A nanosheet of PbO-type ferrous telluride (1 monolayer) was studied in PBE+D3(BJ), where its average nearest-neighbor distance equals 2.549 Å, its vertical distance between the top and bottom atoms equals 3.694 Å and its cell parameter a equals 3.575 Å.

A (11$\bar{2}$0)-oriented surface of 3R-CuO$_2$Y (5.3 Å thick film) was studied in DFT-PBEsol, where its average nearest-neighbor distance equals 1.891 Å, its vertical distance between the film's topmost and bottommost nuclei equals 3.277 Å and its minimum distance between any two atoms equals 1.792 Å.

A (100)-oriented surface of CoNiSi in Pnma (9.8 Å thick film) was studied in DFT-PBEsol, where its average nearest-neighbor distance equals 2.282 Å, its vertical distance between the film's topmost and bottommost nuclei equals 9.008 Å and its minimum distance between any two atoms equals 2.238 Å.

Within DFT-PBEsol, a (11$\bar{2}$0)-oriented surface of AuInSe$_2$ in R3m (8.6 Å thick film) is found to have an average nearest-neighbor distance of 2.522 Å, a vertical distance between the film's topmost and bottommost nuclei of 7.608 Å and a minimum distance between any two atoms of 2.439 Å.

Within DFT-PBE, a (010)-oriented surface of N$_2$OTi$_2$ in Cmc2$_1$ (12.1 Å thick film) is found to have an average nearest-neighbor distance of 1.833 Å, a vertical distance between the film's topmost and bottommost nuclei of 11.83 Å and a minimum distance between any two atoms of 1.761 Å.

The (010) surface of Al3InN4 in Cm (4.8 Å film) was studied in DFT-r2SCAN, where its average nearest-neighbor distance equals 1.857 Å, its vertical distance between the film's topmost and bottommost nuclei equals 3.479 Å and its minimum distance between any two atoms equals 1.789 Å.

A (010)-oriented surface of Al$_3$CoRhRu in Amm2 (8.3 Å thick film) was studied in DFT-PBEsol, where its average nearest-neighbor distance equals 2.496 Å, its vertical distance between the film's topmost and bottommost nuclei equals 6.338 Å and its minimum distance between any two atoms equals 2.461 Å.

Within DFT-PBEsol, a (11$\bar{2}$0)-oriented surface of Cd$_2$FN in R$\bar{3}$m (3.5 Å thick film) is found to have an average nearest-neighbor distance of 2.199 Å, a vertical distance between the film's topmost and bottommost nuclei of 1.647 Å and a minimum distance between any two atoms of 2.170 Å.

A (100)-oriented surface of FLaTe in P4/nmm (8.5 Å thick film) was studied in DFT-PBEsol, where its average nearest-neighbor distance equals 2.629 Å, its vertical distance between the film's topmost and bottommost nuclei equals 7.888 Å and its minimum distance between any two atoms equals 2.326 Å.

A (100)-oriented surface of FeGeMn$_2$ in Ama2 (6.2 Å thick film) was studied in DFT-PBEsol (remark: doubtful), where its average nearest-neighbor distance equals 2.440 Å, its vertical distance between the film's topmost and bottommost nuclei equals 4.585 Å and its minimum distance between any two atoms equals 2.401 Å.

Within DFT-PBE, a (10$\bar{1}$0)-oriented surface of Ba$_3$BiN in P6$_3$/mmc (6.7 Å thick film) is found to have an average nearest-neighbor distance of 2.884 Å, a vertical distance between the film's topmost and bottommost nuclei of 3.993 Å and a minimum distance between any two atoms of 2.622 Å.

A (010) film of NaO2 (about 8 Å thick, with S for the outermost O) was studied in DFT-PBEsol, where its average nearest-neighbor distance equals 1.762 Å, its vertical distance between the top and bottom atoms equals 7.660 Å and its substituent–host nearest-neighbor distance in the film equals 1.584 Å.

Within DFT-PBE, a (010)-oriented surface of titanium orthosilicate in Cmmm (6.4 Å thick film) is found to have an average nearest-neighbor distance of 1.798 Å, a vertical distance between the film's topmost and bottommost nuclei of 5.742 Å and a minimum distance between any two atoms of 1.695 Å.

Within DFT-PBE, a (11$\bar{2}$0)-oriented surface of CGeSi$_2$ in P3m1 (3.5 Å thick film) is found to have an average nearest-neighbor distance of 1.993 Å, a vertical distance between the film's topmost and bottommost nuclei of 2.894 Å and a minimum distance between any two atoms of 1.763 Å.

A (11$\bar{2}$0)-oriented surface of C$_2$HfSi in R3m (6.6 Å thick film) was studied in DFT-PBE, where its average nearest-neighbor distance equals 1.926 Å, its vertical distance between the film's topmost and bottommost nuclei equals 5.290 Å and its minimum distance between any two atoms equals 1.821 Å.

A (10$\bar{1}$0)-oriented surface of manganese bismuthide in P6$_3$/mmc (3.7 Å thick film) was studied in DFT-PBE, where its average nearest-neighbor distance equals 2.810 Å, its vertical distance between the film's topmost and bottommost nuclei equals 2.167 Å and its minimum distance between any two atoms equals 2.810 Å.

A (010)-oriented surface of GeNiPtSi in Pmc2$_1$ (17.7 Å thick film) was studied in DFT-PBEsol, where its average nearest-neighbor distance equals 2.340 Å, its vertical distance between the film's topmost and bottommost nuclei equals 16.15 Å and its minimum distance between any two atoms equals 2.297 Å.

Within DFT-PBEsol, a (001)-oriented film of Al$_3$As$_2$Y$_2$ (slab thickness of about 14 Å, indexed in the ordered cell, As atoms nearest the surface replaced with Bi) is found to have an average nearest-neighbor distance of 2.797 Å, a vertical distance between the top and bottom atoms of 13.06 Å and a substituent–host nearest-neighbor distance in the film of 2.927 Å.

A (001)-oriented surface of NaCl-type stannous selenide (6.0 Å thick film) was studied in DFT-r2SCAN, where its average nearest-neighbor distance equals 2.684 Å, its vertical distance between the film's topmost and bottommost nuclei equals 2.864 Å and its minimum distance between any two atoms equals 2.684 Å.

A (010)-oriented surface of ordered TaW$_{1.5}$Mo$_{0.5}$ in Cmm2 (6.8 Å thick film) was studied in DFT-PBEsol, where its average nearest-neighbor distance equals 2.703 Å, its vertical distance between the film's topmost and bottommost nuclei equals 4.627 Å and its minimum distance between any two atoms equals 2.668 Å.

Within DFT-r2SCAN, a (100)-oriented surface of S$_2$Se$_2$TeZn$_5$ in Imm2 (8.0 Å thick film) is found to have an average nearest-neighbor distance of 2.365 Å, a vertical distance between the film's topmost and bottommost nuclei of 7.087 Å and a minimum distance between any two atoms of 2.277 Å.

Within DFT-PBEsol, a (11$\bar{2}$0)-oriented film of calcium subnitride (thickness of about 9 Å, with substitution of the outermost Ca by Mg) is found to have an average nearest-neighbor distance of 2.144 Å, a vertical distance between the top and bottom atoms of 6.436 Å and a substituent–host nearest-neighbor distance in the film of 1.999 Å.

Within DFT-PBE, a (100)-oriented film of Al$_3$AsN$_2$ (slab thickness of about 10 Å, indexed in the ordered cell, As atoms nearest the surface replaced with P) is found to have an average nearest-neighbor distance of 1.966 Å, a vertical distance between the top and bottom atoms of 9.507 Å and a substituent–host nearest-neighbor distance in the film of 2.342 Å.

Within DFT-PBE, a (11$\bar{2}$0)-oriented surface of AsCd$_2$Cl in P3m1 (9.0 Å thick film) is found to have an average nearest-neighbor distance of 2.592 Å, a vertical distance between the film's topmost and bottommost nuclei of 7.851 Å and a minimum distance between any two atoms of 2.544 Å.